First-principles data

CoNiCuAl3 [Cmcm] / SevenNet-0 (machine-learned potential) (remark: doubtful: it relaxed to a cell whose proportions differ from the given one's by over 8%) / cell volume per atom 12.4 Å3/atom